DFT results

Ni3Nb on amorphous ZrO2
functional: DFT-r2SCAN
remark: a learned potential made the glass; this method failed a lab check: effective work function on HfO₂
effective work function: 4.210 eV